Computed values

BiMg₂Rb₂Sb [#99], +2% uniaxial strain along [001] | GGA-PBE | lowest optical phonon at the zone centre (negative if imaginary) 54.49 cm⁻¹
Ru5Pt3 [P-6m2], -1% biaxial strain in the (0001) plane | r2SCAN meta-GGA | lattice constant a 2.699 Å | lattice constant c 17.88 Å | density 16.06 g/cm³ | mean distance to the nearest neighbour 2.642 Å | shortest distance from Ru to its first shell of neighbours 2.596 Å | longest distance from Ru to its first shell of neighbours 2.757 Å
HfSSe [#10], +1% uniaxial strain along [001] | GW (G₀W₀@LDA) | computed band gap 0.95 eV
Hf3Zr4Sn [Pmm2] | RPBE | density of states within about 0.2 eV of the Fermi level 0.956 states/eV per atom